DFT results

When an isolated pair of neutral V and Sb atoms (lowest electronic state found, relative to the separate atoms) is calculated with scalar-relativistic CCSD(T) (remark: not checked against measurements), the two-body interaction energy at 0.3 Å separation is 7622.2 eV, the two-body interaction energy at 0.35 Å separation is 5139.3 eV, the two-body interaction energy at 0.4 Å separation is 3603.2 eV, the two-body interaction energy at 0.45 Å separation is 2615.0 eV, the two-body interaction energy at 0.5 Å separation is 1938.8 eV and the two-body interaction energy at 0.6 Å separation is 1063.5 eV.

When a neutral Sc atom interacting with a neutral In atom in vacuum (zero of energy at infinitely separated atoms, lowest electronic state obtained) is calculated with scalar-relativistic CCSD(T) (remark: not checked against measurements), the two-body interaction energy at 0.3 Å separation is 6938.4 eV, the two-body interaction energy at 0.35 Å separation is 4673.7 eV, the two-body interaction energy at 0.4 Å separation is 3278.7 eV, the two-body interaction energy at 0.45 Å separation is 2374.8 eV, the two-body interaction energy at 0.5 Å separation is 1770.1 eV and the two-body interaction energy at 0.6 Å separation is 1017.9 eV.

We ran scalar-relativistic PBE0 on a neutral F atom interacting with a neutral Cl atom in vacuum (zero of energy at infinitely separated atoms, lowest electronic state obtained) (remark: not checked against measurements) and found that its two-body interaction energy at 0.8 Å separation is 73.29 eV, its two-body interaction energy at 0.9 Å separation is 39.58 eV, its two-body interaction energy at 1 Å separation is 20.60 eV, its two-body interaction energy at 1.1 Å separation is 9.813 eV, its two-body interaction energy at 1.2 Å separation is 3.686 eV and its two-body interaction energy at 1.3 Å separation is 0.272 eV.

When a neutral Ir atom interacting with a neutral Au atom in vacuum (zero of energy at infinitely separated atoms, lowest electronic state obtained) is calculated with scalar-relativistic ωB97M-V (remark: not checked against measurements; lacks spin-orbit coupling, which matters here), the two-body interaction energy at 2 Å separation is 1.334 eV, the two-body interaction energy at 2.2 Å separation is -1.162 eV and the two-body interaction energy at 2.4 Å separation is -1.944 eV.

When a neutral K atom interacting with a neutral Pd atom in vacuum (zero of energy at infinitely separated atoms, lowest electronic state obtained) is calculated with scalar-relativistic MP2 (remark: not checked against measurements), the two-body interaction energy at 0.7 Å separation is 532.5 eV, the two-body interaction energy at 0.8 Å separation is 311.2 eV, the two-body interaction energy at 0.9 Å separation is 186.8 eV, the two-body interaction energy at 1 Å separation is 115.8 eV, the two-body interaction energy at 1.1 Å separation is 73.56 eV and the two-body interaction energy at 1.2 Å separation is 47.04 eV.

We ran scalar-relativistic r2SCAN on a neutral Si atom interacting with a neutral Ti atom in vacuum (zero of energy at infinitely separated atoms, lowest electronic state obtained) (remark: not checked against measurements; r2SCAN's free Ti atom has a configuration that isn't the lowest in CCSD(T)) and found that its two-body interaction energy at 1.4 Å separation is 10.50 eV, its two-body interaction energy at 1.5 Å separation is 6.121 eV, its two-body interaction energy at 1.6 Å separation is 3.108 eV, its two-body interaction energy at 1.8 Å separation is -0.235 eV and its two-body interaction energy at 2 Å separation is -1.515 eV.

We ran scalar-relativistic CCSD(T) on an isolated pair of neutral Si and W atoms (lowest electronic state found, relative to the separate atoms) (remark: not checked against measurements; lacks spin-orbit coupling, which matters here) and found that its two-body interaction energy at 1.6 Å separation is 5.992 eV, its two-body interaction energy at 2 Å separation is -2.147 eV and its two-body interaction energy at 2.2 Å separation is -2.815 eV.

When a neutral Cl atom interacting with a neutral Zr atom in vacuum (zero of energy at infinitely separated atoms, lowest electronic state obtained) is calculated with scalar-relativistic ωB97M-V (remark: not checked against measurements), the two-body interaction energy at 2 Å separation is -3.720 eV.